First-principles data

* orthorhombic BaPt2Si (Pnma): DFT (r2SCAN) dip position in the reflection spectrum 450 nm, reflectivity at the dip 37 %
* BaMn2Ge2 (I4/mmm): DFT (r2SCAN) dip position in the reflection spectrum 480 nm, reflectivity at the dip 39 %
* monoclinic La6C2NF3 (C2/m): DFT (r2SCAN) dip position in the reflection spectrum 480 nm, reflectivity at the dip 18 %
* Dy5Mg24 (I-43m): DFT (r2SCAN) dip position in the reflection spectrum 500 nm, reflectivity at the dip 66 %
* tetragonal Sr2Au3Ga4Si (P-4m2): DFT (r2SCAN) dip position in the reflection spectrum 420 nm, reflectivity at the dip 49 %
* HfIrZn (Cmcm): DFT (r2SCAN) dip position in the reflection spectrum 410 nm, reflectivity at the dip 39 %
* trigonal Zr4Ge2CN (P-3m1): DFT (r2SCAN) dip position in the reflection spectrum 610 nm, reflectivity at the dip 49 %
* tetragonal La2Ni4GeP3 (P-4m2): DFT (r2SCAN) dip position in the reflection spectrum 720 nm, reflectivity at the dip 43 %
* tetragonal Mg2AgSn (P4/mmm): DFT (r2SCAN) dip position in the reflection spectrum 630 nm, reflectivity at the dip 77 %
* TiAsSe (Immm): DFT (r2SCAN) dip position in the reflection spectrum 570 nm, reflectivity at the dip 48 %
* tetragonal Zn3GaAl12 (P4/mmm): DFT (r2SCAN) dip position in the reflection spectrum 720 nm, reflectivity at the dip 77 %
* orthorhombic Hf5Ru6Ga (Immm): DFT (r2SCAN) dip position in the reflection spectrum 460 nm, reflectivity at the dip 46 %
* orthorhombic Sc3OsZn2 (Cmmm): DFT (r2SCAN) dip position in the reflection spectrum 390 nm, reflectivity at the dip 46 %
* hexagonal Pr5Bi3 (P63/mcm): r2SCAN+rVV10 dip position in the reflection spectrum 560 nm, reflectivity at the dip 36 %
* Ca2Zn5Ga3 (Ibam): DFT (r2SCAN) dip position in the reflection spectrum 410 nm, reflectivity at the dip 51 %
* hexagonal CaAgAs (P-62m): DFT (r2SCAN) dip position in the reflection spectrum 650 nm, reflectivity at the dip 36 %
* ScZr2AgN (P4/mmm): DFT (r2SCAN) dip position in the reflection spectrum 610 nm, reflectivity at the dip 45 %
* tetragonal Sr2Cu4As3P (P-4m2): DFT (r2SCAN) dip position in the reflection spectrum 560 nm, reflectivity at the dip 25 %
* hexagonal In6GaBi4 (P-6m2): r2SCAN+rVV10 dip position in the reflection spectrum 580 nm, reflectivity at the dip 72 %
* orthorhombic TlCd3O4 (Pmn21): DFT (r2SCAN) dip position in the reflection spectrum 550 nm, reflectivity at the dip 9 %
* tetragonal Cu15AuAl4 (P4/mmm): DFT (r2SCAN) dip position in the reflection spectrum 460 nm, reflectivity at the dip 48 %
* tetragonal La2TaIr3Si4 (P-4m2): DFT (r2SCAN) dip position in the reflection spectrum 510 nm, reflectivity at the dip 42 %
* Ca3Ni2Cu2P4 (P-3m1): DFT (r2SCAN) dip position in the reflection spectrum 570 nm, reflectivity at the dip 32 %
* CsCl-type YbTl: DFT (r2SCAN) dip position in the reflection spectrum 530 nm, reflectivity at the dip 59 %
* rhombohedral CuZnF6 (R-3): DFT (r2SCAN) dip position in the reflection spectrum 480 nm, reflectivity at the dip 31 %
* monoclinic Y6SnAs2S3 (C2/m): DFT (r2SCAN) dip position in the reflection spectrum 550 nm, reflectivity at the dip 28 %
* tetragonal SrCa2Mg (P4mm): DFT (r2SCAN) dip position in the reflection spectrum 390 nm, reflectivity at the dip 49 %
* RuRh5 (P4/mmm): DFT (r2SCAN) dip position in the reflection spectrum 400 nm, reflectivity at the dip 74 %
* orthorhombic Sr2Ca5Sn3N2 (Cmmm): DFT (r2SCAN) dip position in the reflection spectrum 700 nm, reflectivity at the dip 35 %
* tetragonal YFeCoB2 (I-4m2): DFT (r2SCAN) dip position in the reflection spectrum 440 nm, reflectivity at the dip 30 %
* Sc4Ge2C (I4/mmm): DFT (r2SCAN) dip position in the reflection spectrum 400 nm, reflectivity at the dip 39 %
* tetragonal La2ScRh4Si3 (P-4m2): DFT (r2SCAN) dip position in the reflection spectrum 440 nm, reflectivity at the dip 42 %